First-principles data

Compound; Space group; System; Functional; Remark; Result
CsReCl6 (cesium rhenium chloride); R-3m; -; TPSS; -; "D(E) averaged from about 0.2 eV below to about 0.2 eV above EF 0.650 states/eV per atom; spin polarization P close to the Fermi level 100 %; maximum spin magnetic moment on a single atom 1.543 μB"
Li2CdGeSe3Te; Cm; -; GGA-PBEsol; -; formation enthalpy -0.6 eV atom⁻¹
LaFeN2 (lanthanum iron nitride); P3121; -; r²SCAN; -; volume 14 Å3/atom
NiPt3S4 (nickel platinum sulfide); Fmmm; -; PBEsol+DMFT; -; "largest long-lived d-shell local moment in the paramagnetic state 0.247 μB; max. d-shell μ_inst 0.985 μB; quasiparticle mass enhancement 1/Z 1.255"
PbI2 (lead iodide); -; 2D form, under an in-plane biaxial strain of -1%; rSCAN; -; CBM depth below vacuum 3.8 eV
Co4P6N12S; I-43m; -; TASK; not the ground state; computed bandgap 1.4 eV
Ce2PdGe (cerium palladium germanide); P21/m; -; GGA-PBEsol; -; "ρ 8.241 g/cm3; average nearest-neighbor distance ⟨dNN⟩ 2.813 Å; lattice parameter a 5.942 Å; lattice parameter b 4.172 Å; unit-cell parameter c 7.992 Å; angle β between the conventional lattice vectors a and c 110.9 degrees"
ErP (erbium phosphide); P63/mmc; -; PBEsol+SOC; -; net magnetic moment μ 1.3 μB/atom
NbRu5CoAl5 intermetallic; I-4m2; external pressure of 9 GPa; r2SCAN+rVV10; -; volume 13 Å3/atom
RaO; P63mc; -; HSE; -; "shear sound speed (polycrystalline) 0.997 km s⁻¹; θD^el 110.5 K"
Mg6SnO8 (magnesium tin oxide); Fm-3m; (001)-plane biaxial strain: +1.5%; GGA-PBEsol; -; computed bandgap 3.6 eV
Fe3Co3Pt2 intermetallic; Pmm2; -; MACE-MPA-0 (machine-learned potential); -; formation enthalpy 0.0 eV atom⁻¹
AgCo3Al4 intermetallic; P4/mmm; -; MS-B86bl; -; computed bandgap 0.0 eV
CaNi3Si2 (calcium nickel silicide); P6/mmm; -; HSE; -; D(E) averaged from about 0.2 eV below to about 0.2 eV above EF 0.431 states/eV per atom
ordered CoVSe1.5S1.5; Pm; -; r²SCAN; -; volume 16 Å3/atom
Re3Cr2 intermetallic; P4/mmm; -; HSE; -; D(E) averaged from about 0.2 eV below to about 0.2 eV above EF 0.594 states/eV per atom
C4H7I2NTe2; Cc; uniaxial [001] strain of +3.6%, laterally clamped; r²SCAN; -; "harmonic average of the effective mass of holes over crystal directions 2.961 m_0; strain-induced change in total energy 0.802 meV/atom; σ_uniaxial (tensile > 0) 0.386 GPa"
AgCu7 intermetallic; R-3m; -; SevenNet-l3i5 (machine-learned potential); -; volume 13 Å3/atom
SO2; Aea2; uniaxial [010] strain of +2%, laterally clamped; evGW0@r2SCAN; -; computed bandgap 7.6 eV
Ni4Pd3In3 intermetallic; P2/m; -; GGA-PBEsol; -; "D(E) averaged from about 0.2 eV below to about 0.2 eV above EF 0.785 states/eV per atom; Voigt–Reuss–Hill shear modulus 35.18 GPa; polycrystalline Young's modulus (Hill) 97.31 GPa; Hill-averaged Poisson ratio 0.383; longitudinal sound velocity vl (polycrystalline) 4.401 km s⁻¹; shear sound speed (polycrystalline) 1.916 km s⁻¹"
ordered Hg0.75Zn0.25S0.5Se0.5; P3m1; +0.5% [1-100] uniaxial strain; r²SCAN; -; avg. transverse strain εT -0.188 %
In3Al4As4P3; R3m; -; GGA-PBEsol; -; volume 24 Å3/atom
CaRuCuSi2 (calcium ruthenium copper silicide); I-4m2; (001)-plane biaxial strain: -1%; r²SCAN; -; "D(E) averaged from about 0.2 eV below to about 0.2 eV above EF 0.519 states/eV per atom; ⟨σ∥⟩ (tension positive) -1.659 GPa"
MgZn4SeTe4; R3m; -; PET-OMat-S+D3(BJ) (machine-learned potential); -; volume 28 Å3/atom
C6H6Br2N2O; P-1; -; LDA; -; computed bandgap 2.2 eV
SbGaF6; R-3; -; r²SCAN; doubtful: two programs disagree under PBEsol; average nearest-neighbor distance ⟨dNN⟩ 1.940 Å
C10H12N2; P21/c; external pressure of 1 GPa; GW (G0W0 from r2SCAN); -; computed min. direct gap 6.298 eV
ordered HfSe1.25S0.75; Pm; -; HSE06+D3(BJ); -; volume 23 Å3/atom
Zr2Ir3CuSi4 (zirconium iridium copper silicide); P-4m2; +3% (001) biaxial strain, out-of-plane dimension fixed; optPBE-vdW; -; "D(E) averaged from about 0.2 eV below to about 0.2 eV above EF 0.510 states/eV per atom; strain-induced change in total energy 29.54 meV/atom; ⟨σ∥⟩ (tension positive) 9.300 GPa"
BaSiP2O8; C2/m; -; HSE; -; computed min. direct gap 7.495 eV
MoPt2Se6 (molybdenum platinum selenide); C2/m; -; HSE; -; "D(E) averaged from about 0.2 eV below to about 0.2 eV above EF 0.116 states/eV per atom; spin polarization P close to the Fermi level 56.44 %; maximum spin magnetic moment on a single atom 1.929 μB"
ordered GaTe0.25S0.75; Pm; under +3.38% shear between [100] and [010]; OFR2; -; computed bandgap 1.2 eV